HF* dissociation to F* + H* on F-precovered (14.9 nm⁻²) Al-terminated RuAl(100), 1.07 nm² cell by rev-vdW-DF2 (remark: not checked against measurements; the surface itself rearranges; the layer rearranges into a higher form than its reference, and a lower one may exist) → reaction energy with each species adsorbed separately -0.99 eV